Simulation summary

| crystal | symmetry | case | theory | remark | result |
|---|---|---|---|---|---|
| TiC (titanium carbide) | Fm-3m | ruthenium diffusing by the vacancy mechanism, on the Ti sublattice, in a pair with one Ti vacancy | optB86b-vdW on r2SCAN geometries | not checked against measurements | solute-vacancy binding energy (positive if they attract) 0.70 eV |
| H₂ on Si-precovered Ir(111) (16.5 Si/nm²) | - | supercell area of 1.03 nm² | rev-vdW-DF2 | the surface itself rearranges; the layer has a lower arrangement that the search missed; the layer is metastable | H-H bond length within the adsorbate 0.75 Å |